First-principles data

Ga3NPAs in P3m1 (on the lattice of Al3NPAs) was studied in DFT (r2SCAN), where its average nearest-neighbor distance equals 2.171 Å and its mean first-shell distance at the Ga site equals 2.246 Å.